Simulation summary

HSE06 on r²SCAN+rVV10 geometries run on a free-standing (001) film of 6 cation layers cut from monoclinic (P21/c) HfO2, with 1 HCl taken up on each face per 26 Å² cell (remark: this method missed its lab check; sensitive to the arrangement of H; the k-mesh can miss a band edge) finished: ionisation energy from the bulk band edge (mean of both faces) = 8.64 eV
HSE06 on r²SCAN+rVV10 geometries run on a free-standing (010) film of 6 cation layers cut from polar orthorhombic (Pca21) Hf0.5Zr0.5O2, polar axis c, Hf and Zr in alternate planes, with 3 H2O taken up on each face per 27 Å² cell (remark: not checked against measurements; some molecules are loosely bound and turn easily; sensitive to the arrangement of H; the k-mesh can miss a band edge) finished: IP (average of both sides) = 7.16 eV, electron affinity averaged over both surfaces = 1.40 eV, theoretical band-gap energy (counting any surface states) = 5.76 eV